DFT results

Compound, Case, Theory, Remark, "Reorganisation energy λ for q = -2, starting at the q = -3 equilibrium geometry [eV]"
monoclinic gallium oxide, "vacancy-nitrogen pair (V_Ga–N_O), on the Ga site with 4 O neighbours at a mean 1.84 Å and the O site with 3 Ga neighbours at a mean 1.87 Å, net spin 0 μB at charge -2 and 1 μB at charge -3", r²SCAN, one charge is never the lowest (negative U); a lower electronic state was found; the pair isn't bound at some charges; such values missed their lab check, 1.49